First-principles data

Q: What does r²SCAN + defect scattering theory give for Re on Ni's site in NiAl (Pm-3m) (remark: not checked against measurements)?
A: The Δρ0/c in the dilute limit is 9.49 μΩ cm per at.%.

Task: estimate the r²SCAN + defect scattering theory result for a copper self-interstitial (Cu_i) in Al3 Cu2 (P-3m1, trigonal) (remark: not checked against measurements).
Answer: Tr(Δρ0)/(3c) (c → 0) 3.81 μΩ cm per at.%, residual resistivity increase per at.% of defects along [100], dilute limit 3.23 μΩ cm per at.% and c-axis residual resistivity per atomic percent in the dilute limit 4.97 μΩ cm per at.%

Task: estimate the r²SCAN + defect scattering theory result for lanthanum on a lattice site (LaCu) in copper (Fm-3m, cubic).
Answer: Δρ0/c in the dilute limit 12.5 μΩ cm per at.%

Q: What does RPBE + defect scattering theory give for a titanium-for-tungsten substitution (TiW) in tungsten silicide (I4/mmm, tetragonal) (remark: not checked against measurements; only the initial slope, as a whole at.% may add far less; may not be converged with the cell's size)?
A: The Tr(Δρ0)/(3c) (c → 0) is 50.4 μΩ cm per at.%.

Task: estimate the r²SCAN + defect scattering theory result for the nitrogen interstitial (N_i) in Al3 Ni5 (Cmmm, orthorhombic) (in the setting with a < b) (remark: not checked against measurements).
Answer: Tr(Δρ0)/(3c) (c → 0) 27.2 μΩ cm per at.%, residual resistivity increase per at.% of defects along [100], dilute limit 18.9 μΩ cm per at.%, specific residual resistivity along the b axis (dilute limit) 41.3 μΩ cm per at.% and c-axis residual resistivity per atomic percent in the dilute limit 21.4 μΩ cm per at.%

Task: estimate the r²SCAN + defect scattering theory result for an aluminum vacancy defect (VAl) in Al6 Re1 (Cmcm, orthorhombic) (aluminum site at Wyckoff position 8e) (remark: not checked against measurements; only the initial slope, as a whole at.% may add far less; may not be converged with the cell's size).
Answer: Tr(Δρ0)/(3c) (c → 0) 48.4 μΩ cm per at.%, residual resistivity increase per at.% of defects along [100], dilute limit 74.4 μΩ cm per at.%, specific residual resistivity along the b axis (dilute limit) 40.5 μΩ cm per at.% and c-axis residual resistivity per atomic percent in the dilute limit 30.3 μΩ cm per at.%

Task: estimate the PBEsol + defect scattering theory result for a titanium-for-nickel substitution (TiNi) in Al3 Ni2 (P-3m1, trigonal) (remark: not checked against measurements).
Answer: Tr(Δρ0)/(3c) (c → 0) 47.9 μΩ cm per at.%

Q: What does PBEsol + defect scattering theory give for off-center substitutional Cl at the Si site in calcium disilicide (R-3m, rhombohedral) (Si site, Wyckoff 6c, nearest neighbor Si, dNN = 2.43 Å) (remark: not checked against measurements; may not be converged with the cell's size; it's magnetic in only some functionals)?
A: The Tr(Δρ0)/(3c) (c → 0) is 87.3 μΩ cm per at.%.